First-principles data

WReSeTe3 in P3m1 | rev-vdW-DF2 | N(E) within ~0.2 eV of E_F 0.541 states/eV per atom
CuCo in #187, under biaxial strain of +1.6% in the (10-10) plane | WC | N(E) within ~0.2 eV of E_F 1.014 states/eV per atom | average v_F 3.232 10⁵ m/s | spin polarisation near the Fermi level -65.65 % | maximum site-projected spin moment 1.662 μ_B
Ni4Co2FeMn in #115, fixed MnFeNi4Pt2 cell | RPBE | N(E) within ~0.2 eV of E_F 0.949 states/eV per atom | spin polarisation near the Fermi level -59.73 % | maximum site-projected spin moment 3.516 μ_B
HfVS4 in #10 | PBE+D3(BJ) | N(E) within ~0.2 eV of E_F 0.457 states/eV per atom | spin polarisation near the Fermi level 85.18 % | maximum site-projected spin moment 0.944 μ_B
WZrC in #156 | DFT (r2SCAN) | N(E) within ~0.2 eV of E_F 0.368 states/eV per atom | average v_F 2.165 10⁵ m/s
AuCuSn8 in C222, +0.5% biaxial strain in the (001) plane | DFT (PBE) | N(E) within ~0.2 eV of E_F 0.449 states/eV per atom | E(ε) − E(0) 0.163 meV/atom
TaWNbSi6 in #107 | DFT (PBEsol) | N(E) within ~0.2 eV of E_F 0.235 states/eV per atom
Ti4NbN5 in I4/m | DFT (PBE) | N(E) within ~0.2 eV of E_F 0.396 states/eV per atom
NbFeS4 in #187 | DFT (PBEsol) | N(E) within ~0.2 eV of E_F 0.675 states/eV per atom | spin polarisation near the Fermi level -14.31 % | maximum site-projected spin moment 1.364 μ_B
GaBiO2Te in #107, fixed BiInO2Te cell | DFT (r2SCAN) | N(E) within ~0.2 eV of E_F 0.102 states/eV per atom
HfWS2Te2 in #187 | revPBE | N(E) within ~0.2 eV of E_F 0.497 states/eV per atom
Bi2SbSe3 in #164 | DFT (PBEsol) | N(E) within ~0.2 eV of E_F 0.534 states/eV per atom
A15 Nb3Pt in Pm-3n, +2% uniaxial strain along [110], other dimensions held | DFT (PBE) | N(E) within ~0.2 eV of E_F 1.238 states/eV per atom
NiCoMnSi in #216 | DFT (PBEsol) | N(E) within ~0.2 eV of E_F 0.919 states/eV per atom | average v_F 2.923 10⁵ m/s | spin polarisation near the Fermi level -45.47 % | maximum site-projected spin moment 3.125 μ_B
MoGeSi in #107 | SCAN (remark: doubtful) | N(E) within ~0.2 eV of E_F 0.076 states/eV per atom
Sn4CdPdY2 in #123 | DFT (PBEsol) | N(E) within ~0.2 eV of E_F 0.456 states/eV per atom
Hg2Cd2SeTe3 in Pmmm | r2SCAN+rVV10 (remark: doubtful) | N(E) within ~0.2 eV of E_F 0.371 states/eV per atom
ordered NiSn0.75Si0.25 in #6, +3% biaxial (010) strain at constant perpendicular cell length | DFT (r2SCAN) | N(E) within ~0.2 eV of E_F 0.333 states/eV per atom | E(ε) − E(0) 19.26 meV/atom | average in-plane stress (σ_xx + σ_yy)/2 (tensile > 0) 6.021 GPa
ordered Ba0.5Sr0.5CrO3 in #225 | DFT (PBEsol) | N(E) within ~0.2 eV of E_F 0.711 states/eV per atom | maximum site-projected spin moment 1.583 μ_B
Nb3Hf3C4 in #156, pressure: 5 GPa | LDA (VWN) | N(E) within ~0.2 eV of E_F 0.506 states/eV per atom
Cu4LiPAs2 in #123 | PBE+D3(BJ) | N(E) within ~0.2 eV of E_F 0.518 states/eV per atom
CoPtCu2 in Pmmm, on the lattice of CoPtNi2 | DFT (PBEsol) | N(E) within ~0.2 eV of E_F 1.092 states/eV per atom | average v_F 2.647 10⁵ m/s | spin polarisation near the Fermi level -67.57 % | maximum site-projected spin moment 1.678 μ_B | Drude plasma energy ħω_p averaged over directions 5.803 eV | ρ_0λ averaged over transport directions 7.214 10⁻¹⁶ Ω m²
Zn5Ca in #191, fixed CaPt5 cell | DFT (PBE) | N(E) within ~0.2 eV of E_F 0.396 states/eV per atom
rock-salt AgF | DFT (PBE) (remark: doubtful) | N(E) within ~0.2 eV of E_F 0.138 states/eV per atom